First-principles data

With r2SCAN, we obtain for CsCl-type NiAl(110) surface with an annealed, randomly deposited Cl coverage of 4.3 nm⁻² (arithmetic mean, n = 2 samples, simulation cell 93 Å² in area) (remark: not checked against measurements) a share of surface-reflected electrons that conserve k∥ of 0.54 and an interband share of electron reflection of 0.12.
With r2SCAN, we obtain for CsCl-type RuAl(110) roughened by a half-monolayer strip of its own atoms between two straight steps (step edges separated by terraces of approximately 12.7 Å, cell area in the surface plane 76 Å²) (remark: not checked against measurements) a share of surface-reflected electrons that conserve k∥ of 0.38 and an interband share of electron reflection of 0.34.
With r2SCAN, we obtain for silicon-terminated CoSi2(100) (C1, CaF2 prototype) carrying one chemisorbed or physisorbed H atom per cell (in-plane cell area 113 Å²) (remark: not checked against measurements; the bare face reconstructs in this cell) a share of surface-reflected electrons that conserve k∥ of 0.59 and an interband share of electron reflection of 0.37.
Calculations on Ta/Mo(100) (bcc) with one Ta adatom per cell (in-plane cell area 159 Å²) with r2SCAN (remark: not checked against measurements; the bare face reconstructs in this cell) yield a share of surface-reflected electrons that conserve k∥ of 0.65 and an interband share of electron reflection of 0.41.
With r2SCAN, we obtain for D022 Al3Hf(112) with one adsorbed Cl atom per cell (in-plane cell area 116 Å²) (remark: not checked against measurements) a share of surface-reflected electrons that conserve k∥ of 0.66 and an interband share of electron reflection of 0.23.
With r2SCAN, we obtain for the rough (010) surface of MnP-type NiSi with 0.5 ML of self-adatoms on random lattice sites (arithmetic mean, n = 2 samples, simulation cell 114 Å² in area) (remark: not checked against measurements) a share of surface-reflected electrons that conserve k∥ of 0.40 and an interband share of electron reflection of 0.60.
With r2SCAN, we obtain for C54 TiSi2(001) with one surface Si vacancy per cell (157 Å² surface cell, with a the shortest axis and c the longest) (remark: not checked against measurements; the bare face reconstructs in this cell; includes a change of the whole surface's reconstruction) a share of surface-reflected electrons that conserve k∥ of 0.62 and an interband share of electron reflection of 0.35.
With r2SCAN, we obtain for hcp-Ru(0001) with post-deposition-annealed F, 7.9 atoms/nm² placed at random (arithmetic mean, n = 2 samples, simulation cell 101 Å² in area) (remark: not checked against measurements) a share of surface-reflected electrons that conserve k∥ of 0.62 and an interband share of electron reflection of 0.36.
With r2SCAN, we obtain for the fcc Cu(100) surface with an added Cu layer whose lattice sites are randomly filled to a coverage of 0.25 ML (arithmetic mean, n = 2 samples, simulation cell 102 Å² in area) (remark: not checked against measurements) a share of surface-reflected electrons that conserve k∥ of 0.46 and an interband share of electron reflection of 0.00.
Calculations on CsCl-type OsAl(110) with a flat, clean surface (102 Å² surface cell) with r2SCAN (remark: not checked against measurements; the bare face reconstructs in this cell) yield a share of surface-reflected electrons that conserve k∥ of 0.81 and an interband share of electron reflection of 0.35.
With r2SCAN, we obtain for bcc Mo(100) under a thin melt-quenched SiO2 layer deposited with about 4 extra O atoms per nm² (layer with 43 atoms nm⁻², mean of 2 structures, cell cross-section 159 Å²) (remark: not checked against measurements; a learned potential made the layer; the bare face reconstructs in this cell) a share of surface-reflected electrons that conserve k∥ of 0.46 and an interband share of electron reflection of 0.42.
With r2SCAN, we obtain for Pmmn Cu3Al(100) with 16.3 O atoms per nm², deposited at random and annealed (mean of 2 samples, 92 Å² surface cell, with the a axis shorter than b) (remark: not checked against measurements) a share of surface-reflected electrons that conserve k∥ of 0.34 and an interband share of electron reflection of 0.63.
With r2SCAN, we obtain for fcc Ir(100) with 4.2 Cl atoms per nm², deposited at random and annealed (mean of 2 samples, 118 Å² surface cell) (remark: not checked against measurements) a share of surface-reflected electrons that conserve k∥ of 0.49 and an interband share of electron reflection of 0.39.
Calculations on L10 TiAl(111) roughened by a half-monolayer strip of its own atoms between two straight steps (step edges separated by terraces of approximately 14.8 Å, cell area in the surface plane 83 Å²) with r2SCAN (remark: not checked against measurements; a lower electronic state was found but not used) yield a share of surface-reflected electrons that conserve k∥ of 0.37 and an interband share of electron reflection of 0.05.
Calculations on fcc Rh(100) capped with a thin melt-quenched TiN layer (layer with 43 atoms nm⁻², mean of 2 structures, cell cross-section 116 Å²) with r2SCAN (remark: not checked against measurements; a learned potential made the layer; so thin a layer can crystallize, which makes the result depend on the cell) yield a share of surface-reflected electrons that conserve k∥ of 0.44 and an interband share of electron reflection of 0.42.
Calculations on Si-terminated fluorite CoSi2(111) under a thin melt-quenched Ta layer (average over 2 samples of a layer with 26 atoms/nm², first interlayer spacing 0.77 Å as cut, measured to the next (Co) layer, 147 Å² surface supercell) with r2SCAN (remark: not checked against measurements; a learned potential made the layer; so thin a layer can crystallize, which makes the result depend on the cell) yield a share of surface-reflected electrons that conserve k∥ of 0.38 and an interband share of electron reflection of 0.52.
Calculations on RhAl(110) (CsCl structure type) with a single Si atom adsorbed per surface supercell (in-plane cell area 100 Å²) with r2SCAN (remark: not checked against measurements; a wider cell would probably scatter more) yield a share of surface-reflected electrons that conserve k∥ of 0.81 and an interband share of electron reflection of 0.15.
With r2SCAN, we obtain for TiN/Ru(11-20) interface with hcp Ru and a thin melt-quenched TiN layer (layer with 45 atoms nm⁻², mean of 2 structures, cell cross-section 80 Å²) (remark: not checked against measurements; a learned potential made the layer; so thin a layer can crystallize, which makes the result depend on the cell) a share of surface-reflected electrons that conserve k∥ of 0.64 and an interband share of electron reflection of 0.44.
With r2SCAN, we obtain for the (110) surface of body-centered cubic tungsten with 7.9 carbon atoms per square nanometer randomly deposited and then annealed (arithmetic mean, n = 2 samples, simulation cell 114 Å² in area) (remark: not checked against measurements) a share of surface-reflected electrons that conserve k∥ of 0.30 and an interband share of electron reflection of 0.40.
With r2SCAN, we obtain for fcc Rh(110) roughened by a half-monolayer strip of its own atoms between two straight steps (step edges separated by terraces of approximately 15.2 Å, cell area in the surface plane 82 Å²) (remark: not checked against measurements) a share of surface-reflected electrons that conserve k∥ of 0.46 and an interband share of electron reflection of 0.37.
Calculations on fcc Ir(111) under a thin melt-quenched Si3N4 layer (layer of 48 atoms per nm², mean of 2 samples, 102 Å² surface cell) with r2SCAN (remark: not checked against measurements; a learned potential made the layer) yield a share of surface-reflected electrons that conserve k∥ of 0.36 and an interband share of electron reflection of 0.51.
With r2SCAN, we obtain for fcc Ag(111) with an O coverage of 4.3 atoms/nm², randomly deposited and annealed (arithmetic mean, n = 2 samples, simulation cell 117 Å² in area) (remark: not checked against measurements; some of the deposited atoms didn't stay) a share of surface-reflected electrons that conserve k∥ of 0.29 and an interband share of electron reflection of 0.00.
With r2SCAN, we obtain for SiO2/RuSi(110) interface with a thin melt-quenched SiO2 layer on CsCl-type RuSi (layer with 37 atoms nm⁻², mean of 2 structures, cell cross-section 96 Å²) (remark: not checked against measurements; a learned potential made the layer; a wider cell would probably scatter more) a share of surface-reflected electrons that conserve k∥ of 0.82 and an interband share of electron reflection of 0.22.
Calculations on fcc Ir(111) capped with a thin melt-quenched TiN layer (layer with 45 atoms nm⁻², mean of 2 structures, cell cross-section 102 Å²) with r2SCAN (remark: not checked against measurements; a learned potential made the layer; so thin a layer can crystallize, which makes the result depend on the cell) yield a share of surface-reflected electrons that conserve k∥ of 0.57 and an interband share of electron reflection of 0.44.
With r2SCAN, we obtain for ScAl(110) (CsCl structure type) with a single N atom adsorbed per surface supercell (in-plane cell area 128 Å²) (remark: not checked against measurements; the bare face reconstructs in this cell) a share of surface-reflected electrons that conserve k∥ of 0.80 and an interband share of electron reflection of 0.08.
Calculations on CsCl-type RuSi(110) roughened by a half-monolayer strip of its own atoms between two straight steps (step edges separated by terraces of approximately 12.4 Å, cell area in the surface plane 72 Å²) with r2SCAN (remark: not checked against measurements) yield a share of surface-reflected electrons that conserve k∥ of 0.62 and an interband share of electron reflection of 0.20.
Calculations on Al-terminated θ-CuAl2(110) under a thin melt-quenched TaN layer (layer of 44 atoms per nm², mean of 2 samples, cut with its top layer 1.35 Å above the next (Al) layer, termination variant 1, 163 Å² surface cell) with r2SCAN (remark: not checked against measurements; a learned potential made the layer) yield a share of surface-reflected electrons that conserve k∥ of 0.31 and an interband share of electron reflection of 0.46.
Calculations on Al-terminated θ-CuAl2(100) with 7.8 O atoms per nm², deposited at random and annealed (average of 2 samples, as-cut top layer 1.09 Å above the next (Al) layer, surface cell area 115 Å²) with r2SCAN (remark: not checked against measurements; the bare face reconstructs in this cell) yield a share of surface-reflected electrons that conserve k∥ of 0.42 and an interband share of electron reflection of 0.48.
Calculations on P21/m AuAl(010) under a thin melt-quenched TiN layer (layer of 44 atoms per nm², mean of 2 samples, 160 Å² surface cell, cell with β = 92°) with r2SCAN (remark: not checked against measurements; a learned potential made the layer; so thin a layer can crystallize, which makes the result depend on the cell; a wider cell would probably scatter more) yield a share of surface-reflected electrons that conserve k∥ of 0.44 and an interband share of electron reflection of 0.52.
Calculations on Si-terminated fluorite CoSi2(111) under a monolayer of hexagonal BN (slab cut with (Co) as the second layer, 0.77 Å beneath the top one, surface area per cell 147 Å²) with r2SCAN (remark: not checked against measurements) yield a share of surface-reflected electrons that conserve k∥ of 1 and an interband share of electron reflection of 0.48.
With r2SCAN, we obtain for fluorite AuAl2(110) under a thin melt-quenched SiO2 layer (layer with 39 atoms nm⁻², mean of 2 structures, cell cross-section 153 Å²) (remark: not checked against measurements; a learned potential made the layer; the bare face reconstructs in this cell) a share of surface-reflected electrons that conserve k∥ of 0.34 and an interband share of electron reflection of 0.49.
With r2SCAN, we obtain for CsCl-type NiAl(110) under a thin melt-quenched Ru layer (layer of 34 atoms per nm², mean of 2 samples, 93 Å² surface cell) (remark: not checked against measurements; a learned potential made the layer; so thin a layer can crystallize, which makes the result depend on the cell; the samples are probably one ordered structure) a share of surface-reflected electrons that conserve k∥ of 1 and an interband share of electron reflection of 0.06.